Tl<sub>5</sub>Na<sub>3</sub>Sb (P6<sub>3</sub>/mcm, hexagonal) | r2SCAN, for the best-conducting or the mean polarisation | ħω_p of the lowest plasmon (most conductive polarisation or polarisation average): 10.56 eV